C7H9CuMo3N5O10 [P21/m]
functional: r2SCAN+rVV10 shifted to the HSE06 gap
direct optical absorption onset E_onset at 1 μm⁻¹: 3.03 eV
calculated absorption onset energy minus bandgap: 0.31 eV
direct optical absorption onset E_onset at 10 μm⁻¹: 4.36 eV
direct optical absorption coefficient α at λ = 589 nm: 0.00 per μm
ideal solar cell efficiency η (thickness L = 0.5 μm, direct absorption): 3.4 %

C6H4MoN6O8Zn2 [No. 121]
functional: r2SCAN+rVV10 shifted to the HSE06 gap
direct optical absorption onset E_onset at 1 μm⁻¹: 3.51 eV
calculated absorption onset energy minus bandgap: 0.00 eV
direct optical absorption onset E_onset at 10 μm⁻¹: 3.53 eV
direct optical absorption coefficient α at λ = 589 nm: 0.00 per μm
ideal solar cell efficiency η (thickness L = 0.5 μm, direct absorption): 1.2 %

Cs6AgCl5 [No. 12]
functional: r2SCAN+rVV10 shifted to the HSE06 gap
direct optical absorption onset E_onset at 1 μm⁻¹: 3.22 eV
calculated absorption onset energy minus bandgap: 0.04 eV
direct optical absorption onset E_onset at 10 μm⁻¹: 3.31 eV
direct optical absorption coefficient α at λ = 589 nm: 0.00 per μm
ideal solar cell efficiency η (thickness L = 0.5 μm, direct absorption): 2.7 %

Rb2SrCl4 [Pbam]
functional: r2SCAN+rVV10 shifted to the HSE06 gap
direct optical absorption onset E_onset at 1 μm⁻¹: 6.44 eV
calculated absorption onset energy minus bandgap: 0.08 eV
direct optical absorption onset E_onset at 10 μm⁻¹: 7.48 eV
direct optical absorption coefficient α at λ = 589 nm: 0.00 per μm
ideal solar cell efficiency η (thickness L = 0.5 μm, direct absorption): 0.0 %

Pb2CoTeO6 [No. 2]
functional: r2SCAN+U shifted to the HSE06 gap
direct optical absorption onset E_onset at 1 μm⁻¹: 4.03 eV
calculated absorption onset energy minus bandgap: 0.66 eV
direct optical absorption onset E_onset at 10 μm⁻¹: 4.36 eV
direct optical absorption coefficient α at λ = 589 nm: 0.00 per μm
ideal solar cell efficiency η (thickness L = 0.5 μm, direct absorption): 0.1 %

RbTmSnCl6 [No. 149]
functional: r2SCAN+rVV10 shifted to the HSE06 gap
remark: 4f levels left out
direct optical absorption onset E_onset at 1 μm⁻¹: 4.88 eV
calculated absorption onset energy minus bandgap: 0.12 eV
direct optical absorption onset E_onset at 10 μm⁻¹: 4.91 eV
direct optical absorption coefficient α at λ = 589 nm: 0.00 per μm
ideal solar cell efficiency η (thickness L = 0.5 μm, direct absorption): 0.0 %

Rb3TlCr2O8 [P-3m1]
functional: r2SCAN shifted to the HSE06 gap
direct optical absorption onset E_onset at 1 μm⁻¹: 3.76 eV
calculated absorption onset energy minus bandgap: 0.07 eV
direct optical absorption onset E_onset at 10 μm⁻¹: 3.76 eV
direct optical absorption coefficient α at λ = 589 nm: 0.00 per μm
ideal solar cell efficiency η (thickness L = 0.5 μm, direct absorption): 0.4 %

NbVO5 [Pnma]
functional: r2SCAN shifted to the HSE06 gap
direct optical absorption onset E_onset at 1 μm⁻¹: 3.65 eV
calculated absorption onset energy minus bandgap: 0.38 eV
direct optical absorption onset E_onset at 10 μm⁻¹: 3.95 eV
direct optical absorption coefficient α at λ = 589 nm: 0.00 per μm
ideal solar cell efficiency η (thickness L = 0.5 μm, direct absorption): 1.0 %

MgCN2 [P63/mmc]
functional: r2SCAN shifted to the HSE06 gap
direct optical absorption onset E_onset at 1 μm⁻¹: 5.95 eV
calculated absorption onset energy minus bandgap: 0.98 eV
direct optical absorption onset E_onset at 10 μm⁻¹: 6.47 eV
direct optical absorption coefficient α at λ = 589 nm: 0.00 per μm
ideal solar cell efficiency η (thickness L = 0.5 μm, direct absorption): 0.0 %

FrGdHgS3 [No. 63]
functional: r2SCAN+rVV10 shifted to the HSE06 gap
direct optical absorption onset E_onset at 1 μm⁻¹: 2.99 eV
calculated absorption onset energy minus bandgap: 0.06 eV
direct optical absorption onset E_onset at 10 μm⁻¹: 3.74 eV
direct optical absorption coefficient α at λ = 589 nm: 0.00 per μm
ideal solar cell efficiency η (thickness L = 0.5 μm, direct absorption): 4.7 %

Na3Y3NpS8 [No. 166]
functional: r2SCAN shifted to the HSE06 gap
direct optical absorption onset E_onset at 1 μm⁻¹: 3.16 eV
calculated absorption onset energy minus bandgap: 0.08 eV
direct optical absorption onset E_onset at 10 μm⁻¹: 3.99 eV
direct optical absorption coefficient α at λ = 589 nm: 0.00 per μm
ideal solar cell efficiency η (thickness L = 0.5 μm, direct absorption): 1.5 %

C4H3BrO4 [No. 2]
functional: r2SCAN+rVV10 shifted to the HSE06 gap
direct optical absorption onset E_onset at 1 μm⁻¹: 3.91 eV
calculated absorption onset energy minus bandgap: 0.06 eV
direct optical absorption onset E_onset at 10 μm⁻¹: 4.00 eV
direct optical absorption coefficient α at λ = 589 nm: 0.00 per μm
ideal solar cell efficiency η (thickness L = 0.5 μm, direct absorption): 0.1 %